{"compound": "beta-Ga2O3", "space_group": "C2/m", "system": "vacancy of Ga, charge +1, spin 1, on the Ga site with 4 O at a mean 1.84 Å, about C1 symmetry, nucleus: O with 1 O at 1.31 Å and 1 Ga at 2.17 Å, 6.62 Å from the atom with the most spin", "method": "r2SCAN on HSE06 geometries", "remark": "a lower, rearranged state exists; the state is in doubt; in a test radical the isotropic part was over 25% off the all-electron value", "isotropic hyperfine parameter a for ¹⁷O [MHz]": -39.5, "electron–nuclear dipolar coupling constant T for ¹⁷O (A∥ = A_iso + 2T) [MHz]": -48.7}
{"compound": "theta-aluminium oxide", "system": "point defect Mg_Al, charge 0, spin 1/2, on the Al site with 6 O at a mean 1.93 Å, about C1 symmetry, nucleus: O with 3 Al at 1.76 to 1.90 Å, 2.94 Å from the atom with the most spin", "method": "r2SCAN on HSE06 geometries", "remark": "HSE06, which gave the structure, may spread the hole too far; in a test radical the isotropic part was over 25% off the all-electron value", "isotropic hyperfine parameter a for ¹⁷O [MHz]": -8.70, "electron–nuclear dipolar coupling constant T for ¹⁷O (A∥ = A_iso + 2T) [MHz]": -8.74}
{"compound": "wurtzite zinc monoxide", "system": "point defect Ir_Zn, charge +1, spin 1, about Cs symmetry, nucleus: O with 3 Zn at 1.96 to 2.04 Å and 1 Ir at 2.01 Å, 2.01 Å from the atom with the most spin, mean of 2 alike", "method": "r2SCAN on HSE06 geometries", "remark": "in a test radical the isotropic part was over 25% off the all-electron value", "isotropic hyperfine parameter a for ¹⁷O [MHz]": -23.9, "electron–nuclear dipolar coupling constant T for ¹⁷O (A∥ = A_iso + 2T) [MHz]": 6.04}
{"compound": "magnesium monoxide (MgO)", "space_group": "Fm-3m", "system": "point defect S_O, charge +3, spin 1/2, about C1 symmetry, nucleus: O with 6 Mg at 2.12 to 2.28 Å, 2.51 Å from the atom with the most spin", "method": "DD-PBE0 on HSE06 geometries", "remark": "this charge is never the stable one", "isotropic hyperfine parameter a for ¹⁷O [MHz]": -51.7, "electron–nuclear dipolar coupling constant T for ¹⁷O (A∥ = A_iso + 2T) [MHz]": -64.4, "¹⁷O NQCC [MHz]": -7.67, "local spin population from Voronoi analysis [electrons]": 0.399}
{"compound": "hafnium dioxide (HfO2)", "space_group": "Pca2_1", "system": "C_O–Ti_Hf complex, charge -1, spin 1/2, on the O site with 3 Hf at a mean 2.10 Å, about C1 symmetry, nucleus: O with 2 Hf at 2.02 to 2.12 Å and 1 Ti at 2.10 Å, 2.66 Å from the atom with the most spin", "method": "PBEsol on HSE06 geometries", "remark": "this charge is never the stable one; the electron may be partly the host's own", "isotropic hyperfine parameter a for ¹⁷O [MHz]": -7.35, "electron–nuclear dipolar coupling constant T for ¹⁷O (A∥ = A_iso + 2T) [MHz]": -7.16, "¹⁷O NQCC [MHz]": 1.51, "local spin population from Voronoi analysis [electrons]": 0.046}
{"compound": "HfZrO4", "space_group": "Pc", "system": "Ta on Hf's site next to a vacancy of O, polar orthorhombic phase, Hf and Zr in alternate (001) planes, charge 0, spin 1/2, on the O site with 2 Hf and 2 Zr at a mean 2.19 Å, about C1 symmetry, nucleus: O with 2 Hf at 2.03 to 2.13 Å and 1 Zr at 2.16 Å, 3.5 Å from the atom with the most spin", "method": "r2SCAN on HSE06 geometries", "remark": "in a test radical the isotropic part was over 25% off the all-electron value", "isotropic hyperfine parameter a for ¹⁷O [MHz]": -4.65, "electron–nuclear dipolar coupling constant T for ¹⁷O (A∥ = A_iso + 2T) [MHz]": -1.63}
{"compound": "α-quartz SiO2", "space_group": "P3221", "system": "Ge on Si's site next to Zr on Si's site, charge -1, spin 1/2, about C1 symmetry, nucleus: O with 1 Ge at 1.80 Å and 1 Zr at 1.92 Å, 1.8 Å from the atom with the most spin", "method": "HSE06 hybrid DFT", "remark": "a lower, rearranged state exists", "isotropic hyperfine parameter a for ¹⁷O [MHz]": -10.9, "electron–nuclear dipolar coupling constant T for ¹⁷O (A∥ = A_iso + 2T) [MHz]": -4.30, "¹⁷O NQCC [MHz]": -3.61, "quadrupole asymmetry parameter": 0.34, "local spin population from Voronoi analysis [electrons]": 0.024, "s-orbital spin population in the atom's PAW sphere [electrons]": 0.001}
{"compound": "rutile (titanium(IV) oxide)", "system": "F_O–F_O complex, charge 0, spin 1, about C2 symmetry, nucleus: O with 3 Ti at 1.89 to 2.03 Å, 2.03 Å from the atom with the most spin, mean of 2 alike", "method": "r2SCAN on HSE06 geometries", "remark": "in a test radical the isotropic part was over 25% off the all-electron value", "isotropic hyperfine parameter a for ¹⁷O [MHz]": 1.83, "electron–nuclear dipolar coupling constant T for ¹⁷O (A∥ = A_iso + 2T) [MHz]": -0.78}
{"compound": "tetragonal strontium titanium oxide", "system": "vanadium atom occupying a Ti lattice site, charge 0, spin 1/2, about C1 symmetry, nucleus: O with 1 V at 1.94 Å, 1 Ti at 1.95 Å and 2 Sr at 2.64 to 2.67 Å, 1.94 Å from the atom with the most spin", "method": "HSE06 hybrid DFT", "remark": "some of the distortion may be the host's own", "isotropic hyperfine parameter a for ¹⁷O [MHz]": 2.47, "electron–nuclear dipolar coupling constant T for ¹⁷O (A∥ = A_iso + 2T) [MHz]": -4.66, "¹⁷O NQCC [MHz]": -2.28, "quadrupole asymmetry parameter": 0.42, "local spin population from Voronoi analysis [electrons]": 0.021, "p contribution to the site's PAW-sphere spin magnetisation [electrons]": 0.008}
{"compound": "monoclinic zirconium oxide", "space_group": "P2_1/c", "system": "C_O–Nb_Zr complex, charge 0, spin 1/2, on the O site with 4 Zr at a mean 2.21 Å, about C1 symmetry, nucleus: O with 3 Zr at 2.14 to 2.27 Å and 1 Nb at 2.33 Å, 2.63 Å from the atom with the most spin", "method": "r2SCAN on HSE06 geometries", "remark": "this charge is never the stable one; in a test radical the isotropic part was over 25% off the all-electron value", "isotropic hyperfine parameter a for ¹⁷O [MHz]": -17.3, "electron–nuclear dipolar coupling constant T for ¹⁷O (A∥ = A_iso + 2T) [MHz]": -5.08}